Simulation summary

Experiment gives ZnO (wurtzite, P63mc) a band gap of 3.2 eV. When zinc(II) oxide (No. 186) is calculated with DFT-HSE06, the computed E_gap is 2.44 eV.

We ran r²SCAN+rVV10 on Ba2Pb2Ti3O10 (No. 5) and found that its formation energy from the elements is -2.95 eV per atom.